Simulation summary

r2SCAN+U run on Fe7Ti3O15 (space group No. 9) finished: formation energy per atom = -2.21 eV atom⁻¹
r2SCAN+rVV10 run on Hg2TeS (space group No. 156) finished: formation energy per atom = -0.13 eV atom⁻¹
DFT (r2SCAN) run on cubic ZIS finished: formation energy per atom = -0.83 eV atom⁻¹
r2SCAN+U run on neltnerite (CaMn6SiO12) finished: formation energy per atom = -2.38 eV atom⁻¹
HSE06+D3 run on SiAs4S7 (space group No. 164) finished: formation energy per atom = -0.05 eV atom⁻¹
DFT (r2SCAN) run on barium aluminate (space group No. 173) finished: formation energy per atom = -3.33 eV atom⁻¹; vs measured: BaAl2O4 (hexagonal, P63): formation enthalpy -2324.2 kJ/mol (298 K)
r2SCAN+rVV10 run on Ca2WO5 (space group No. 14) finished: formation energy per atom = -3.00 eV atom⁻¹
r2SCAN+rVV10 run on lithium thioindate (space group No. 33) finished: formation energy per atom = -1.13 eV atom⁻¹